First-principles data

| compound | system | method | remark | result |
|---|---|---|---|---|
| MoO2Br2 + HCl → MoO2BrCl + HBr (gas-phase protonolysis) | - | ωB97X-D3(BJ) | - | newly formed Mo–Cl bond distance in product 1 2.24 Å; BO_Mayer(Mo–Cl) of the new bond in product 1 1.00; q_Hirshfeld(Mo) in product 1 0.86 e; H–Br internuclear separation for the new bond in the second-listed product 1.42 Å; H-Br Mayer BO (bond formed, product 2) 0.99 |
| pre-reaction complex of the gas-phase protolysis MoO2Cl2 + HCOOH → MoO2(HCOO)Cl + HCl | singlet | ωB97X-D3(BJ) | - | r(Mo–Cl) of the scissile bond 2.28 Å; Mayer bond order (MBO) of the Mo–Cl bond cleaved during the reaction 1.02; r(H–O) of the scissile bond 0.99 Å; Mayer bond order (MBO) of the H–O bond cleaved during the reaction 0.91; r(Mo–O) for the bond made in the reaction 2.34 Å; Mayer bond order of the new Mo–O bond made by the reaction 0.27 |
| exit-channel complex of the gas-phase MoCl4 + CH3 → MoCl3 + CH3Cl abstraction | quartet | ωB97X-D3(BJ) | - | r(Mo–Cl) of the scissile bond 2.61 Å; Mayer bond order (MBO) of the Mo–Cl bond cleaved during the reaction 0.39; r(C–Cl) for the bond made in the reaction 1.79 Å; Mayer bond order of the new C–Cl bond made by the reaction 0.90 |
| MoOCl3···SiH3 pre-reaction complex for gas-phase abstraction leading to MoOCl2 + SiH3Cl | triplet | ωB97X-D3(BJ) | - | r(Mo–Cl) of the scissile bond 2.27 Å; Mayer bond order (MBO) of the Mo–Cl bond cleaved during the reaction 1.03; r(Si–Cl) for the bond made in the reaction 3.23 Å; Mayer bond order of the new Si–Cl bond made by the reaction 0.04 |
| encounter complex for gas-phase conversion of MoCl4 and AlH(CH3)2 into MoHCl3 and Al(CH3)2Cl by ligand exchange | triplet | ωB97X-D3(BJ) | - | r(Mo–Cl) of the scissile bond 2.33 Å; Mayer bond order (MBO) of the Mo–Cl bond cleaved during the reaction 0.79; r(Al–H) of the scissile bond 1.58 Å; Mayer bond order (MBO) of the Al–H bond cleaved during the reaction 0.96; r(Mo–H) for the bond made in the reaction 3.55 Å; Mayer bond order of the new Mo–H bond made by the reaction 0.00 |
| gas-phase reaction between MoOCl4 and atomic H yielding MoOCl3 and HCl by abstraction | - | ωB97X-D3(BJ) | - | Mo–Cl interatomic distance for the bond that reacts in the first reactant 2.27 Å; Mayer bond order of the reacting Mo-Cl bond in the first reactant 1.09; Hirshfeld stockholder charge of the first reactant's molybdenum atom 0.82 e |
| MoCl5 + SiH3 → MoCl4 + SiH3Cl (abstraction, gas phase) | - | ωB97X-D3(BJ) | - | Mo–Cl interatomic distance for the bond that reacts in the first reactant 2.28 Å; Mayer bond order of the reacting Mo-Cl bond in the first reactant 1.13; Hirshfeld stockholder charge of the first reactant's molybdenum atom 0.65 e |
| gaseous MoCl(PMe3)⁺ | quintet, cation of: chloro(trimethylphosphine)molybdenum | ωB97X-D3(BJ) | - | Mo–Cl interatomic distance 2.241 Å; Mo–P interatomic distance 2.450 Å; Cl–Mo–P angle 94 deg |
| transition state of the gas-phase ligand exchange MoOCl4 + SiH3N(CH3)2 → MoO(N(CH3)2)Cl3 + SiH3Cl | singlet path | ωB97X-D3(BJ) | - | breaking molybdenum–chlorine bond distance 2.65 Å; Mo–Cl Mayer BO (bond being broken) 0.51; breaking silicon–nitrogen bond distance 2.13 Å; Si–N Mayer BO (bond being broken) 0.45; length of the developing molybdenum–nitrogen bond 2.09 Å; Mayer bond order of the developing molybdenum–nitrogen bond 0.68 |
| reactant complex of the gas-phase protolysis MoO2Cl2 + (CH3)3CNH2 → MoO2((CH3)3CNH)Cl + HCl | singlet | ωB97X-D3(BJ) | - | r(Mo–Cl) of the scissile bond 2.35 Å; Mayer bond order (MBO) of the Mo–Cl bond cleaved during the reaction 0.89; r(H–N) of the scissile bond 1.02 Å; Mayer bond order (MBO) of the H–N bond cleaved during the reaction 0.95; r(Mo–N) for the bond made in the reaction 2.29 Å; Mayer bond order of the new Mo–N bond made by the reaction 0.44 |
| transition state of the gas-phase reaction MoOCl4 + Si(OH)2(OSiH3)2 → MoO(OSi(OH)(OSiH3)2)Cl3 + HCl | singlet path; second reactant: a molecular model of a geminal silanol; surface modeled: silica | ωB97X-D3(BJ) | - | breaking molybdenum–chlorine bond distance 2.74 Å; Mo–Cl Mayer BO (bond being broken) 0.53; breaking hydrogen–oxygen bond distance 1.22 Å; H–O Mayer BO (bond being broken) 0.37; length of the developing molybdenum–oxygen bond 2.01 Å; Mayer bond order of the developing molybdenum–oxygen bond 0.60 |
| transition state of the gas-phase ligand exchange MoOCl3 + SiH3N(CH3)2 → MoO(N(CH3)2)Cl2 + SiH3Cl | doublet path | ωB97X-D3(BJ) | - | breaking molybdenum–chlorine bond distance 2.71 Å; Mo–Cl Mayer BO (bond being broken) 0.35; breaking silicon–nitrogen bond distance 2.90 Å; Si–N Mayer BO (bond being broken) 0.05; length of the developing molybdenum–nitrogen bond 1.95 Å; Mayer bond order of the developing molybdenum–nitrogen bond 0.93 |
| gaseous MoCl(OMe) | name: chloro(methoxo)molybdenum | ωB97X-D3(BJ) | - | Mo–Cl interatomic distance 2.291 Å; Mo–O interatomic distance 1.877 Å; Cl–Mo–O angle 135 deg |
| gas-phase complex formed between MoCl4 and (CH3)2NNH2 before protolysis releases HCl and leaves Mo(CH3N(CH3)NH)Cl3 | triplet | ωB97X-D3(BJ) | - | r(Mo–Cl) of the scissile bond 2.26 Å; Mayer bond order (MBO) of the Mo–Cl bond cleaved during the reaction 1.03; r(H–N) of the scissile bond 1.02 Å; Mayer bond order (MBO) of the H–N bond cleaved during the reaction 0.97; r(Mo–N) for the bond made in the reaction 2.31 Å; Mayer bond order of the new Mo–N bond made by the reaction 0.43 |
| gas-phase ligand exchange via proton transfer MoCl5 + HN(CH3)2 → Mo(N(CH3)2)Cl4 + HCl | - | ωB97X-D3(BJ) | - | Mo–Cl interatomic distance for the bond that reacts in the first reactant 2.28 Å; Mayer bond order of the reacting Mo-Cl bond in the first reactant 1.13; Hirshfeld stockholder charge of the first reactant's molybdenum atom 0.65 e; H–N interatomic distance for the bond undergoing reaction in the second reactant 1.01 Å; Mayer's bond order for the reacting hydrogen-nitrogen bond in the second-listed reactant 0.98 |
| the transition state of the gas-phase ligand exchange MoOCl4 + AlH3 → MoH(O)Cl3 + AlH2Cl | singlet path, step 2 of 2 | ωB97X-V | - | r(Mo–Cl) of the scissile bond 2.70 Å; Mayer bond order (MBO) of the Mo–Cl bond cleaved during the reaction 0.48; r(Al–H) of the scissile bond 1.93 Å; Mayer bond order (MBO) of the Al–H bond cleaved during the reaction 0.19; r(Mo–H) for the bond made in the reaction 1.72 Å; Mayer bond order of the new Mo–H bond made by the reaction 0.72 |
| the gas-phase reaction MoOCl4 + Si(CH3)(OSiH3)3 → MoO(CH3)Cl3 + SiCl(OSiH3)3 | second reactant: a molecular model of a methyl; surface modeled: a low-k organosilicate | ωB97X-D3(BJ) | - | Mo–Cl interatomic distance for the bond that reacts in the first reactant 2.27 Å; Mayer bond order of the reacting Mo-Cl bond in the first reactant 1.09; Hirshfeld stockholder charge of the first reactant's molybdenum atom 0.82 e; Si–C interatomic distance for the bond undergoing reaction in the second reactant 1.84 Å; Mayer's bond order for the reacting silicon-carbon bond in the second-listed reactant 1.22; net atomic charge of the reacting Si in reactant 2 by Hirshfeld partitioning 0.57 e |
| encounter complex for gas-phase conversion of MoOCl3 and AlH(CH3)2 into MoH(O)Cl2 and Al(CH3)2Cl by ligand exchange | doublet | ωB97X-D3(BJ) | - | r(Mo–Cl) of the scissile bond 2.25 Å; Mayer bond order (MBO) of the Mo–Cl bond cleaved during the reaction 1.11; r(Al–H) of the scissile bond 1.78 Å; Mayer bond order (MBO) of the Al–H bond cleaved during the reaction 0.38; r(Mo–H) for the bond made in the reaction 1.84 Å; Mayer bond order of the new Mo–H bond made by the reaction 0.54 |
| the reactant complex of the gas-phase reaction MoOCl4 + HOSiH2OSiH2OH → MoO(OSiH2OSiH2OH)Cl3 + HCl | singlet; path: proton relay through the neighboring OH; second reactant: a molecular model of a pair of neighbouring silanols; surface modeled: silica | ωB97X-D3(BJ) | - | r(Mo–Cl) of the scissile bond 2.34 Å; Mayer bond order (MBO) of the Mo–Cl bond cleaved during the reaction 0.96; r(H–O) of the scissile bond 0.97 Å; Mayer bond order (MBO) of the H–O bond cleaved during the reaction 0.91; r(Mo–O) for the bond made in the reaction 2.40 Å; Mayer bond order of the new Mo–O bond made by the reaction 0.22 |
| first-order saddle point on the gas-phase potential energy surface for MoOCl4 + cyclo[CH2SiH2CH2SiH2] → MoO(CH2SiH2CH2SiH2Cl)Cl3 | singlet path; second reactant: a molecular model of a carbosilane ring of two Si; surface modeled: a low-k organosilicate | ωB97X-V | - | breaking molybdenum–chlorine bond distance 2.59 Å; Mo–Cl Mayer BO (bond being broken) 0.63; breaking silicon–carbon bond distance 2.12 Å; Si–C Mayer BO (bond being broken) 0.60; length of the developing molybdenum–carbon bond 2.30 Å; Mayer bond order of the developing molybdenum–carbon bond 0.66 |
| gaseous MoCl(NCMe)⁻ | quintet, anion of: (acetonitrile)chloromolybdenum | ωB97X-D3(BJ) | - | Mo–Cl interatomic distance 2.446 Å; Mo–N interatomic distance 1.986 Å; Cl–Mo–N angle 179 deg |
| the gas-phase ligand exchange Mo(N(CH3)2)4 + Al(CH3)2Cl → Mo(N(CH3)2)3Cl + Al(N(CH3)2)(CH3)2 | - | ωB97X-D3(BJ) | - | newly formed Mo–Cl bond distance in product 1 2.31 Å; BO_Mayer(Mo–Cl) of the new bond in product 1 0.95; q_Hirshfeld(Mo) in product 1 0.60 e; Al–N internuclear separation for the new bond in the second-listed product 1.78 Å; Al-N Mayer BO (bond formed, product 2) 1.14; Hirshfeld (stockholder) charge on the second product's Al atom 0.57 e |
| the reactant complex of the gas-phase protolysis MoOCl4 + (CH3)3CNH2 → MoO((CH3)3CNH)Cl3 + HCl | singlet | ωB97X-D3(BJ) | - | r(Mo–Cl) of the scissile bond 2.32 Å; Mayer bond order (MBO) of the Mo–Cl bond cleaved during the reaction 1.04; r(H–N) of the scissile bond 1.02 Å; Mayer bond order (MBO) of the H–N bond cleaved during the reaction 0.95; r(Mo–N) for the bond made in the reaction 2.46 Å; Mayer bond order of the new Mo–N bond made by the reaction 0.33 |
| activated complex in the gas-phase protolytic reaction between MoOCl4 and H2O2 that yields MoO(OOH)Cl3 and HCl | singlet path | ωB97X-D3(BJ) | - | breaking molybdenum–chlorine bond distance 2.77 Å; Mo–Cl Mayer BO (bond being broken) 0.51; breaking hydrogen–oxygen bond distance 1.27 Å; H–O Mayer BO (bond being broken) 0.35; length of the developing molybdenum–oxygen bond 2.06 Å; Mayer bond order of the developing molybdenum–oxygen bond 0.70 |
| gas-phase ligand exchange via proton transfer MoCl4 + CH3CH(CH3)OH → Mo(CH3CH(CH3)O)Cl3 + HCl | - | ωB97X-D3(BJ) | - | Mo–Cl interatomic distance for the bond that reacts in the first reactant 2.22 Å; Mayer bond order of the reacting Mo-Cl bond in the first reactant 1.12; Hirshfeld stockholder charge of the first reactant's molybdenum atom 0.61 e; H–O interatomic distance for the bond undergoing reaction in the second reactant 0.96 Å; Mayer's bond order for the reacting hydrogen-oxygen bond in the second-listed reactant 0.98 |
| gas-phase reaction MoCl5 + cyclo[OSiH2OSiH2] → Mo(OSiH2OSiH2Cl)Cl4 | second reactant: a molecular model of a siloxane ring of two Si; surface modeled: silica | ωB97X-D3(BJ) | - | d(Mo–Cl) of the broken bond in the product 5.41 Å; Mo–Cl Mayer bond order in the product (broken bond) 0.00; length of the newly formed Mo–O bond in the product 1.77 Å; product Mayer bond order for the newly created Mo–O bond 1.14; length of the newly formed Si–Cl bond in the product 2.04 Å; product Mayer bond order for the newly created Si–Cl bond 1.16 |
| insertion channel of the gas-phase SiCl2 + MoO2Cl2 reaction leading to MoO2(SiCl3)Cl | - | ωB97X-D3(BJ) | a species has a lower, rearranged form | d(Mo–Cl) of the broken bond in the product 3.70 Å; Mo–Cl Mayer bond order in the product (broken bond) 0.05; length of the newly formed Mo–Si bond in the product 2.53 Å; product Mayer bond order for the newly created Mo–Si bond 0.89; length of the newly formed Si–Cl bond in the product 2.03 Å; product Mayer bond order for the newly created Si–Cl bond 1.22 |
| MoCl4 + SiH3 → MoCl3 + SiH3Cl (abstraction, gas phase) | - | ωB97X-D3(BJ) | - | Mo–Cl interatomic distance for the bond that reacts in the first reactant 2.22 Å; Mayer bond order of the reacting Mo-Cl bond in the first reactant 1.12; Hirshfeld stockholder charge of the first reactant's molybdenum atom 0.61 e |
| MoOCl4 + N2H4 → MoO(NH2NH)Cl3 + HCl (gas-phase protonolysis) | - | ωB97X-D3(BJ) | - | Mo–Cl interatomic distance for the bond that reacts in the first reactant 2.27 Å; Mayer bond order of the reacting Mo-Cl bond in the first reactant 1.09; Hirshfeld stockholder charge of the first reactant's molybdenum atom 0.82 e; H–N interatomic distance for the bond undergoing reaction in the second reactant 1.02 Å; Mayer's bond order for the reacting hydrogen-nitrogen bond in the second-listed reactant 0.99 |
| insertion channel of the gas-phase SiF2 + MoCl4 reaction leading to Mo(SiClF2)Cl3 | - | ωB97X-D3(BJ) | - | d(Mo–Cl) of the broken bond in the product 3.69 Å; Mo–Cl Mayer bond order in the product (broken bond) 0.05; length of the newly formed Mo–Si bond in the product 2.44 Å; product Mayer bond order for the newly created Mo–Si bond 1.03; length of the newly formed Si–Cl bond in the product 2.03 Å; product Mayer bond order for the newly created Si–Cl bond 1.20 |
| gaseous MoCl2(CO)3⁺ | doublet, cation of: tricarbonyldichloromolybdenum | ωB97X-D3(BJ) | - | Mo–Cl distance (center to ligand) 2.215 Å; shortest Mo–C bond length (central atom to ligand) 2.098 Å; longest Mo(center)–C(ligand) distance 2.151 Å; narrowest C–Mo–C angle 93 deg; largest C–Mo–C bond angle 174 deg; smallest ∠(C–Mo–Cl) 89 deg |
| MoF5 + AlCl3 → MoClF4 + AlCl2F (gas-phase ligand exchange) | - | ωB97X-D3(BJ) | - | newly formed Mo–Cl bond distance in product 1 2.21 Å; BO_Mayer(Mo–Cl) of the new bond in product 1 1.17; q_Hirshfeld(Mo) in product 1 0.98 e; Al–F internuclear separation for the new bond in the second-listed product 1.64 Å; Al-F Mayer BO (bond formed, product 2) 1.15; Hirshfeld (stockholder) charge on the second product's Al atom 0.64 e |